Calculated properties

crystal; space group; system; functional; remark; result
plutonium palladium silicide (PuPd2Si2); No. 69; neutral nitrogen interstitial defect, 30-atom cell, μi = μi(pure element); PBEsol; -; formation energy -0.84 eV
CdK2GeSe2S2; No. 5; -; PBEsol+D3(BJ); doubtful; CBM effective mass 0.53 m_0
zirconium palladium antimonide (ZrPd2Sb); No. 194; substitutional silicon on the antimony site, substitution level 1/8; r2SCAN+D3(BJ)-ATM; -; substitutional energy -0.21 eV
rubidium sodium selenide (RbNaSe); No. 129; (100) face, 4.8 Å slab; MGGAC; -; electron affinity (EA) 0.56 eV
Sr2MgAl7; P-4m2; Si substituting for Al (site 3 of 5), 1 in 28; LDA; doubtful: it includes the strain energy of another functional's geometry; substitutional energy 0.18 eV
ordered HfS1.5Se0.5; No. 6; isolated sheet, 2-layer-thick film; rVV10; -; hole effective mass (harmonic mean over directions) 0.238 m_0
CrMnCoSi; F-43m; -; r2SCAN; doubtful; ΔEf -0.09 eV/atom
V2MgP2O10; No. 12; substitutional aluminum on the vanadium site, substitution level 1/6; r2SCAN; -; "total magnetization of the cell 4 μB; maximum atom-resolved spin moment 0.788 μB"
nickel zirconium germanide (Ni2ZrGe2); No. 129; (100) face, 3.8 Å slab; HSE06; -; work function 4.46 eV
thallium tin chloride (TlSnCl3); No. 161; substitutional bismuth on the tin site, substitution level 1/6; r2SCAN; doubtful; total magnetization of the cell 1 μB
indium aluminum phosphide (InAl2P3); No. 9; -; evGW@r2SCAN; -; calculated bandgap 2.52 eV
ScTaRuIr intermetallic; No. 216; neutral vacant scandium site, supercell of 32 atoms; OFR2; -; average DOS within approximately ±0.4 eV of the Fermi level 0.772 states/eV per atom
Zr3TiMoC4; Cm; -; r2SCAN; -; ΔEf -0.80 eV/atom
Zr2PdNiCu2In2; P-4m2; Co substituting for Cu (site 2 of 2), 1 in 8; PBEsol; -; substitutional energy 0.25 eV
6R-TaSe2; -; substitutional silicon on the selenium site (site 3 of 4), substitution level 1/16; vdW-DF2; -; average DOS within approximately ±0.4 eV of the Fermi level 0.495 states/eV per atom
Na3CrCl6; P-31c; Br substituting for Cl, 1 in 24; PBEsol; -; "total magnetization of the cell 12 μB; maximum atom-resolved spin moment 2.752 μB"
ordered Hf0.2Ti0.8C; No. 166; -; r2SCAN+SOC; -; average DOS within approximately ±0.4 eV of the Fermi level 0.139 states/eV per atom
LaYAl2 intermetallic; No. 123; (110) face, 15.5 Å slab; LDA; doubtful: it includes the strain energy of another functional's geometry; surface energy σ 1.21 J/m²
yttrium ruthenium oxide (YRuO3); No. 62; (001) face, 10.2 Å slab; PBEsol; doubtful: the cells may be in different spin or electronic states, so their differences needn't come from the stated change; work function 4.01 eV
IrPt intermetallic; No. 129; (100) face, 5.5 Å slab; HISS+SOC; -; average DOS within approximately ±0.2 eV of the Fermi level 0.725 states/eV per atom
Zr2PbO2; I4/mmm; neutral B interstitial, 25-atom cell; r2SCAN; -; greatest distance moved by any host atom 0.556 Å
ordered Ta0.5Nb0.5Mo3; No. 123; -; rev-vdW-DF2; -; average DOS within approximately ±0.4 eV of the Fermi level 0.535 states/eV per atom
Sc2TiRh3 intermetallic; No. 123; -; PBEsol; -; average DOS within approximately ±0.2 eV of the Fermi level 0.710 states/eV per atom
Sc4Zn; I4/mmm; (101) surface, 12.7 Å film; PBEsol; -; average DOS within approximately ±0.2 eV of the Fermi level 1.532 states/eV per atom